DFT results

KGaGeSe4 (I-4, tetragonal) by PBEsol (remark: doubtful) → direction-averaged hole mass mh (harmonic mean) 1.624 mₑ
CaPdGa2Pb (I4mm, tetragonal) by HSE06 → lowest zone-center optical phonon frequency (negative if imaginary) 62.48 cm-1